Computed values

1. TiPd2 [I4/mmm], Ni substituting for Pd, 1 in 18: optPBE-vdW density of states within about 0.4 eV of the Fermi energy 0.680 states/eV per atom